Relaxed structures from a DFT study of Be on Ga's site at the Ga core of the 90° Shockley partial in GaSb (F-43m)

They can include metastable forms and reference structures, such as a clean host or a free molecule. Learned potentials proposed many of the starting structures, and made any amorphous part.

The defect in the dipole's cell (BeGa287Sb288, charge +1), relaxed in r2SCAN:
576
Lattice="21.2393 -21.3152 0.0118 23.7565 21.3152 -0.032 0 0 17.3492" pbc="T T T"
Ga 19.485 -13.746 0.007
Sb 11.882 -11.098 0.015
Sb 19.444 -11.085 0.008
Ga 21.954 -10.204 0.005
Sb 29.428 -7.565 -0.002
Sb 21.983 -7.545 0.011
Ga 24.491 -6.656 0.006
Ga 31.918 -6.7 0.02
Ga 9.314 -6.625 0.009
Ga 16.979 -6.641 0.002
Sb 31.964 -4.05 0.018
Sb 9.237 -3.956 0.008
Sb 17.096 -3.978 -0.002
Sb 24.606 -3.995 0.008
Ga 4.16 -3.106 0.004
Ga 19.648 -3.105 0.007
Ga 27.117 -3.099 -0.002
Sb 19.988 -0.456 0.006
Sb 3.838 -0.441 0.034
Ga 22.508 0.457 -0.012
Sb 22.851 3.103 0.005
Sb 38.353 3.064 -0.002
Sb 15.531 3.244 0.023
Ga 25.376 4.009 0
Ga 40.849 4.022 -0.02
Ga 18.006 4.063 0.022
Sb 33.098 6.601 0.019
Sb 18.075 6.695 0.016
Sb 25.5 6.666 0
Ga 28.022 7.545 0.001
Ga 35.628 7.521 -0.012
Ga 13.146 7.578 -0.007
Ga 20.558 7.57 0.005
Sb 13.131 10.199 -0.007
Sb 20.58 10.215 0.004
Sb 28.066 10.21 -0.005
Ga 15.616 11.055 0.032
Ga 23.066 11.111 -0.008
Ga 30.583 11.094 0.006
Sb 23.029 13.767 -0.014
Sb 30.564 13.767 -0.012
Ga 18.058 14.578 -0.015
Ga 25.521 14.657 -0.019
Ga 20.405 18.184 -0.024
Ga 8.721 0.493 0.05
Ga 33.073 3.907 0.067
Sb 15.587 13.69 0.07
Ga 34.465 -3.261 0.188
Ga 14.952 0.688 0.392
Sb 34.984 -0.681 0.692
Ga 12.685 0.663 1.437
Sb 37.624 -0.655 1.909
Sb 13.236 -3.862 2.014
Sb 28.199 -14.617 2.148
Sb 30.631 -11.092 2.149
Ga 13.177 -6.55 2.099
Sb 31.097 -0.498 2.124
Ga 26.268 0.458 2.098
Ga 42.531 0.476 2.113
Sb 11.893 3.161 2.057
Ga 7.038 4.063 2.118
Sb 36.886 6.568 2.15
Ga 9.424 7.599 2.105
Sb 21.659 17.292 2.141
Ga 24.128 18.197 2.132
Sb 23.803 20.858 2.116
Sb 18.395 -18.19 2.166
Ga 20.885 -17.291 2.166
Sb 20.756 -14.639 2.168
Ga 15.658 -13.792 2.174
Ga 23.249 -13.754 2.164
Sb 15.651 -11.103 2.169
Sb 23.203 -11.099 2.168
Ga 33.129 -10.278 2.168
Ga 10.624 -10.168 2.187
Ga 18.175 -10.203 2.179
Ga 25.692 -10.203 2.169
Sb 33.114 -7.654 2.17
Sb 25.714 -7.552 2.172
Sb 10.64 -7.47 2.174
Sb 18.208 -7.53 2.189
Ga 20.737 -6.655 2.181
Ga 28.208 -6.673 2.164
Sb 5.466 -3.968 2.182
Sb 20.858 -3.992 2.191
Sb 28.299 -4.017 2.167
Ga 38.004 -3.27 2.164
Ga 30.793 -3.156 2.189
Ga 23.386 -3.094 2.174
Ga 7.975 -3.023 2.208
Ga 15.864 -3.045 2.155
Sb 23.714 -0.444 2.157
Ga 18.914 0.449 2.222
Ga 5.119 0.463 2.205
Sb 4.608 3.101 2.152
Sb 19.157 3.104 2.189
Sb 26.633 3.103 2.156
Ga 36.935 3.859 2.16
Ga 21.651 4.003 2.18
Ga 29.205 3.964 2.161
Ga 14.302 4.158 2.155
Sb 29.295 6.639 2.161
Sb 21.768 6.658 2.173
Sb 14.362 6.766 2.183
Ga 31.84 7.5 2.201
Ga 16.856 7.569 2.185
Ga 24.265 7.563 2.169
Sb 16.861 10.2 2.195
Sb 24.307 10.222 2.164
Sb 31.87 10.196 2.173
Ga 19.337 11.092 2.173
Ga 26.812 11.115 2.161
Sb 19.295 13.738 2.168
Sb 26.792 13.779 2.153
Ga 21.769 14.639 2.156
Ga 29.3 14.68 2.157
Ga 35.589 -6.811 2.279
Sb 7.718 -0.351 2.348
Sb 16.427 -0.433 2.273
Sb 34.288 3.007 2.289
Sb 35.56 -4.181 2.377
Ga 33.544 0.443 2.61
Sb 12.697 -0.392 3.926
Ga 12.084 -2.985 4.237
Sb 41.235 -0.462 4.218
Ga 29.862 0.446 4.245
Ga 38.658 0.454 4.187
Ga 10.679 4.128 4.235
Sb 22.133 -18.202 4.333
Ga 24.606 -17.301 4.331
Sb 24.485 -14.653 4.333
Sb 16.972 -14.646 4.336
Ga 19.484 -13.756 4.335
Ga 26.96 -13.761 4.328
Sb 11.884 -11.111 4.348
Sb 19.447 -11.095 4.34
Sb 26.908 -11.118 4.334
Ga 14.394 -10.158 4.329
Ga 21.956 -10.212 4.338
Ga 29.388 -10.246 4.321
Sb 21.985 -7.553 4.343
Sb 29.381 -7.616 4.333
Sb 14.411 -7.464 4.308
Ga 31.88 -6.846 4.338
Ga 24.489 -6.657 4.34
Ga 9.388 -6.507 4.347
Sb 31.879 -4.23 4.333
Sb 24.602 -4.001 4.339
Sb 9.417 -3.795 4.342
Ga 4.115 -3.118 4.331
Ga 27.108 -3.111 4.334
Sb 3.768 -0.457 4.297
Sb 27.37 -0.455 4.311
Ga 1.258 0.462 4.295
Sb 15.447 3.1 4.295
Sb 22.869 3.103 4.344
Sb 38.324 3.097 4.311
Sb 8.218 3.232 4.313
Ga 17.931 3.988 4.349
Ga 25.395 4.004 4.33
Ga 40.847 4.009 4.296
Sb 25.516 6.668 4.33
Sb 10.663 6.75 4.259
Ga 20.529 7.533 4.339
Ga 35.629 7.504 4.329
Ga 13.136 7.609 4.346
Ga 28.039 7.558 4.325
Sb 13.123 10.23 4.347
Sb 20.563 10.185 4.335
Sb 28.089 10.231 4.323
Ga 23.049 11.092 4.333
Ga 30.611 11.137 4.331
Sb 23.013 13.748 4.325
Sb 30.622 13.827 4.318
Ga 18.057 14.598 4.345
Ga 25.503 14.639 4.317
Sb 25.388 17.296 4.304
Ga 20.412 18.201 4.303
Ga 16.957 -6.608 4.36
Sb 39.22 -4.07 4.357
Sb 17.045 -3.936 4.377
Ga 19.619 -3.085 4.361
Sb 19.987 -0.44 4.446
Ga 15.177 0.428 4.426
Ga 22.536 0.453 4.373
Sb 30.431 3.06 4.358
Sb 18.041 6.641 4.35
Sb 33.092 6.589 4.402
Ga 15.624 11.038 4.371
Sb 15.606 13.663 4.409
Ga 34.289 -3.286 4.543
Ga 33.055 3.894 4.464
Ga 8.817 0.666 4.638
Sb 33.797 -0.694 5.067
Ga 11.078 0.659 5.706
Sb 31.146 -0.67 6.263
Sb 37.671 -0.503 6.422
Ga 42.485 0.458 6.395
Sb 11.827 3.147 6.375
Ga 9.428 7.59 6.441
Sb 23.788 20.864 6.42
Sb 18.363 -18.202 6.501
Ga 20.86 -17.303 6.501
Sb 20.741 -14.648 6.508
Sb 28.191 -14.607 6.511
Ga 23.236 -13.764 6.503
Ga 15.705 -13.737 6.507
Sb 15.673 -11.065 6.497
Sb 23.19 -11.109 6.51
Sb 30.632 -11.093 6.489
Ga 10.623 -10.178 6.515
Ga 18.196 -10.192 6.509
Ga 25.68 -10.219 6.502
Ga 33.12 -10.245 6.525
Sb 25.696 -7.57 6.51
Sb 33.11 -7.621 6.533
Sb 10.636 -7.482 6.51
Sb 18.226 -7.53 6.513
Ga 20.751 -6.655 6.514
Ga 28.191 -6.715 6.508
Ga 13.168 -6.556 6.499
Sb 28.251 -4.071 6.509
Sb 5.425 -4.014 6.488
Sb 20.87 -3.997 6.518
Sb 13.214 -3.865 6.496
Ga 30.74 -3.271 6.482
Ga 37.965 -3.168 6.505
Ga 7.917 -3.061 6.478
Ga 23.398 -3.101 6.513
Sb 23.734 -0.452 6.537
Sb 7.327 -0.443 6.52
Ga 4.852 0.457 6.507
Ga 26.246 0.475 6.505
Sb 4.595 3.116 6.49
Sb 19.126 3.09 6.521
Sb 26.613 3.117 6.51
Ga 14.314 4.007 6.476
Ga 21.637 3.986 6.509
Ga 29.165 4.001 6.498
Ga 37.044 3.989 6.52
Ga 7.036 4.076 6.496
Sb 21.757 6.646 6.508
Sb 14.335 6.656 6.492
Sb 29.279 6.664 6.504
Sb 36.954 6.656 6.496
Ga 16.821 7.528 6.518
Ga 24.26 7.543 6.499
Ga 31.817 7.537 6.537
Sb 16.845 10.168 6.537
Sb 24.3 10.202 6.498
Sb 31.86 10.218 6.508
Ga 19.327 11.057 6.504
Ga 26.805 11.089 6.493
Sb 19.299 13.702 6.498
Sb 26.773 13.751 6.483
Ga 21.762 14.639 6.49
Ga 29.278 14.641 6.478
Sb 21.653 17.298 6.478
Ga 24.123 18.201 6.47
Ga 35.598 -6.799 6.582
Sb 35.569 -4.17 6.647
Ga 15.808 -3.009 6.57
Ga 18.671 0.452 6.607
Sb 34.523 3.062 6.632
Sb 16.069 -0.351 6.777
Ga 35.243 0.49 6.939
Sb 11.069 -0.405 8.218
Ga 30.131 0.449 8.546
Ga 38.908 0.436 8.544
Ga 10.684 4.114 8.542
Sb 39.209 -4.1 8.65
Ga 11.709 -3.003 8.564
Sb 27.545 -0.459 8.603
Sb 41.393 -0.466 8.61
Ga 8.593 0.456 8.629
Sb 8.273 3.121 8.63
Sb 30.471 3.09 8.637
Sb 10.65 6.732 8.608
Sb 25.396 17.3 8.641
Ga 20.405 18.183 8.65
Sb 22.119 -18.205 8.671
Ga 24.593 -17.301 8.663
Sb 16.976 -14.636 8.679
Sb 24.488 -14.648 8.672
Ga 19.485 -13.747 8.681
Ga 26.954 -13.717 8.666
Sb 11.883 -11.1 8.688
Sb 19.445 -11.085 8.683
Sb 26.922 -11.077 8.675
Ga 14.402 -10.184 8.673
Ga 21.954 -10.204 8.68
Ga 29.417 -10.217 8.666
Sb 29.429 -7.57 8.678
Sb 14.436 -7.501 8.655
Sb 21.983 -7.545 8.687
Ga 24.491 -6.657 8.682
Ga 31.918 -6.701 8.695
Ga 9.302 -6.641 8.675
Ga 16.978 -6.64 8.687
Sb 31.966 -4.051 8.692
Sb 9.214 -3.976 8.658
Sb 17.09 -3.979 8.693
Sb 24.607 -3.996 8.685
Ga 4.133 -3.126 8.665
Ga 19.643 -3.105 8.692
Ga 27.117 -3.1 8.674
Sb 3.714 -0.471 8.686
Sb 19.97 -0.456 8.72
Ga 1.189 0.45 8.667
Ga 22.495 0.455 8.684
Sb 22.846 3.099 8.685
Sb 38.354 3.062 8.673
Sb 15.512 3.222 8.691
Ga 33.074 3.907 8.741
Ga 17.992 4.049 8.688
Ga 25.373 4.005 8.678
Ga 40.849 4.02 8.655
Sb 33.098 6.6 8.693
Sb 18.063 6.683 8.688
Sb 25.496 6.662 8.676
Ga 28.019 7.54 8.676
Ga 35.629 7.519 8.663
Ga 13.139 7.564 8.652
Ga 20.548 7.559 8.677
Sb 13.127 10.189 8.661
Sb 20.571 10.206 8.678
Sb 28.06 10.203 8.669
Ga 15.612 11.05 8.703
Ga 23.057 11.101 8.666
Ga 30.578 11.084 8.679
Sb 15.585 13.686 8.743
Sb 23.017 13.756 8.659
Sb 30.552 13.753 8.657
Ga 18.056 14.575 8.658
Ga 25.507 14.643 8.652
Ga 34.467 -3.261 8.862
Ga 14.931 0.664 9.055
Sb 34.989 -0.681 9.366
Ga 12.629 0.697 10.052
Sb 37.629 -0.657 10.585
Sb 13.198 -3.822 10.715
Sb 11.9 3.195 10.673
Sb 18.391 -18.192 10.844
Ga 20.879 -17.291 10.844
Sb 20.754 -14.64 10.845
Sb 28.193 -14.618 10.821
Ga 15.658 -13.794 10.849
Ga 23.245 -13.753 10.84
Sb 15.651 -11.105 10.844
Sb 23.202 -11.099 10.844
Sb 30.634 -11.114 10.832
Ga 33.129 -10.285 10.838
Ga 25.691 -10.204 10.847
Sb 33.114 -7.661 10.843
Sb 25.716 -7.553 10.848
Sb 10.635 -7.474 10.841
Ga 28.21 -6.675 10.841
Ga 13.163 -6.523 10.786
Sb 5.423 -4.011 10.848
Sb 28.301 -4.019 10.842
Ga 38.005 -3.272 10.839
Ga 15.833 -3.044 10.841
Sb 7.507 -0.471 10.833
Sb 31.101 -0.499 10.797
Sb 23.717 -0.447 10.839
Ga 4.947 0.455 10.839
Ga 26.271 0.458 10.775
Ga 42.514 0.472 10.803
Sb 4.596 3.107 10.823
Sb 26.633 3.103 10.832
Ga 36.936 3.858 10.836
Ga 29.205 3.963 10.836
Ga 7.034 4.061 10.761
Ga 14.314 4.172 10.822
Sb 29.294 6.637 10.836
Sb 36.886 6.567 10.825
Sb 21.757 6.65 10.847
Sb 14.358 6.775 10.849
Ga 9.431 7.569 10.79
Ga 24.255 7.553 10.843
Sb 24.297 10.211 10.839
Sb 31.868 10.193 10.846
Ga 19.334 11.09 10.848
Ga 26.801 11.097 10.835
Sb 19.292 13.735 10.843
Sb 26.772 13.758 10.826
Ga 21.765 14.635 10.831
Ga 29.278 14.643 10.827
Sb 21.653 17.287 10.818
Ga 24.121 18.191 10.81
Sb 23.779 20.851 10.815
Ga 10.623 -10.172 10.86
Ga 18.175 -10.206 10.855
Sb 18.21 -7.533 10.868
Ga 20.738 -6.658 10.858
Sb 20.859 -3.995 10.87
Ga 30.796 -3.157 10.864
Ga 7.94 -3.13 10.872
Ga 23.387 -3.096 10.851
Ga 18.841 0.451 10.925
Sb 19.134 3.1 10.865
Ga 21.636 3.995 10.856
Ga 31.84 7.498 10.876
Ga 16.855 7.57 10.857
Sb 16.858 10.199 10.867
Ga 35.589 -6.814 10.953
Sb 16.325 -0.424 11.001
Sb 34.289 3.008 10.964
Sb 35.56 -4.184 11.051
Ga 33.549 0.443 11.283
Sb 12.336 -0.248 12.681
Ga 12.033 -2.902 12.929
Sb 41.229 -0.465 12.908
Ga 29.868 0.446 12.917
Ga 38.653 0.452 12.868
Ga 10.789 4.049 12.923
Sb 10.667 6.691 12.949
Sb 22.134 -18.203 13.011
Ga 24.606 -17.298 13.008
Sb 24.484 -14.652 13.01
Sb 16.972 -14.649 13.011
Ga 19.483 -13.759 13.012
Ga 26.961 -13.766 13.006
Sb 11.882 -11.11 13.023
Sb 19.447 -11.099 13.015
Sb 26.911 -11.122 13.01
Ga 29.393 -10.254 12.998
Ga 14.392 -10.158 13.001
Ga 21.956 -10.215 13.014
Sb 21.988 -7.557 13.018
Sb 29.383 -7.623 13.008
Sb 14.408 -7.462 12.979
Ga 31.882 -6.849 13.011
Ga 24.49 -6.659 13.014
Ga 16.955 -6.606 13.035
Ga 9.377 -6.537 13.015
Sb 31.88 -4.233 13.007
Sb 39.218 -4.073 13.034
Sb 24.606 -4.003 13.013
Sb 9.406 -3.829 13.005
Ga 4.114 -3.137 13.012
Ga 19.611 -3.086 13.034
Ga 27.111 -3.11 13.007
Sb 3.758 -0.475 13.002
Sb 27.379 -0.456 12.983
Ga 1.247 0.46 12.991
Ga 22.523 0.452 13.045
Ga 8.239 0.687 13.043
Sb 15.415 3.114 12.981
Sb 22.862 3.101 13.018
Sb 30.433 3.06 13.033
Sb 38.322 3.096 12.988
Sb 8.26 3.283 12.978
Ga 17.915 3.983 13.027
Ga 25.39 4.002 13.003
Ga 40.845 4.007 12.973
Sb 18.032 6.639 13.025
Sb 25.511 6.665 13.004
Ga 20.523 7.53 13.015
Ga 35.629 7.504 13.004
Ga 13.131 7.6 13.02
Ga 28.035 7.552 13
Sb 13.116 10.222 13.02
Sb 20.56 10.182 13.011
Sb 28.083 10.225 12.998
Ga 15.62 11.03 13.045
Ga 23.046 11.088 13.008
Ga 30.606 11.126 13.005
Sb 23.01 13.745 13.001
Sb 30.61 13.813 12.991
Ga 18.054 14.595 13.021
Ga 25.5 14.633 12.994
Sb 25.383 17.289 12.982
Ga 20.411 18.199 12.982
Sb 17.036 -3.934 13.052
Sb 19.967 -0.439 13.121
Ga 14.97 0.457 13.11
Ga 33.056 3.894 13.139
Sb 33.092 6.59 13.077
Sb 15.603 13.658 13.083
Ga 34.289 -3.288 13.217
Sb 33.798 -0.695 13.74
Be 11.788 0.734 14.836
Sb 31.147 -0.671 14.937
Sb 13.202 -3.858 15.149
Ga 7.949 -3.118 15.149
Sb 37.665 -0.504 15.1
Ga 42.492 0.459 15.082
Sb 11.885 3.114 15.113
Ga 9.444 7.573 15.125
Sb 23.802 20.866 15.12
Sb 18.366 -18.202 15.178
Ga 20.863 -17.304 15.179
Sb 20.742 -14.649 15.184
Sb 28.203 -14.612 15.185
Ga 23.237 -13.765 15.183
Ga 15.705 -13.74 15.179
Sb 15.674 -11.069 15.166
Sb 23.191 -11.11 15.186
Sb 30.638 -11.106 15.163
Ga 10.622 -10.176 15.191
Ga 18.196 -10.195 15.182
Ga 25.681 -10.22 15.177
Ga 33.122 -10.247 15.202
Sb 25.697 -7.572 15.184
Sb 33.11 -7.623 15.208
Sb 10.633 -7.479 15.187
Sb 18.229 -7.533 15.182
Ga 20.753 -6.657 15.185
Ga 28.19 -6.712 15.179
Ga 13.165 -6.551 15.164
Sb 28.251 -4.069 15.182
Sb 5.435 -4.01 15.172
Sb 20.873 -4 15.184
Ga 30.741 -3.272 15.156
Ga 37.963 -3.169 15.181
Ga 23.401 -3.102 15.183
Ga 15.791 -2.996 15.237
Sb 23.743 -0.454 15.198
Ga 4.942 0.462 15.158
Ga 26.252 0.476 15.172
Sb 4.612 3.115 15.16
Sb 19.118 3.092 15.197
Sb 26.614 3.118 15.182
Ga 21.632 3.987 15.182
Ga 29.166 4.002 15.172
Ga 37.042 3.989 15.195
Ga 7.052 4.066 15.203
Ga 14.333 4.063 15.172
Sb 21.756 6.648 15.182
Sb 14.347 6.694 15.176
Sb 29.279 6.665 15.179
Sb 36.952 6.657 15.171
Ga 16.835 7.543 15.196
Ga 24.26 7.544 15.174
Ga 31.817 7.538 15.213
Sb 16.851 10.18 15.213
Sb 24.302 10.205 15.173
Sb 31.859 10.219 15.184
Ga 19.333 11.065 15.18
Ga 26.808 11.092 15.168
Sb 19.303 13.708 15.174
Sb 26.779 13.756 15.16
Ga 21.766 14.644 15.167
Ga 29.286 14.641 15.157
Sb 21.659 17.302 15.155
Ga 24.13 18.204 15.151
Ga 35.598 -6.801 15.257
Sb 35.568 -4.172 15.323
Sb 7.482 -0.461 15.255
Ga 18.632 0.456 15.267
Sb 34.522 3.062 15.307
Sb 16.008 -0.331 15.426
Ga 35.238 0.49 15.616
Sb 11.185 -0.389 16.907
Ga 11.738 -2.999 17.237
Ga 30.131 0.449 17.22
Ga 38.903 0.438 17.218
Sb 22.132 -18.205 17.343
Ga 24.608 -17.309 17.346
Sb 24.496 -14.653 17.346
Ga 26.961 -13.721 17.345
Sb 26.925 -11.08 17.346
Ga 14.404 -10.19 17.339
Ga 29.416 -10.21 17.331
Sb 14.441 -7.511 17.313
Sb 39.21 -4.098 17.325
Sb 27.543 -0.458 17.275
Sb 41.387 -0.466 17.286
Ga 1.27 0.456 17.338
Sb 8.307 3.141 17.331
Sb 30.47 3.09 17.312
Ga 10.732 4.11 17.262
Sb 10.666 6.729 17.296
Sb 25.419 17.317 17.317
Sb 16.975 -14.634 17.353
